Calculated properties

r2SCAN+rVV10 and r2SCAN gives PtP₂S₆ (C2, #5) a 44 component of the elastic stiffness tensor in Voigt notation of 5.6 GPa, a 55 component of the elastic stiffness tensor in Voigt notation of 8.4 GPa, a 66 component of the elastic stiffness tensor in Voigt notation of 41.9 GPa, a 15 component of the elastic stiffness tensor in Voigt notation of -0.4 GPa, a 25 component of the elastic stiffness tensor in Voigt notation of -0.7 GPa and a 35 component of the elastic stiffness tensor in Voigt notation of 0.2 GPa.
r2SCAN predicts that NaLiB₄O₇ (Fdd2, #43) has a 44 component of the elastic stiffness tensor in Voigt notation of 66.6 GPa, a 55 component of the elastic stiffness tensor in Voigt notation of 49.3 GPa and a 66 component of the elastic stiffness tensor in Voigt notation of 62.1 GPa.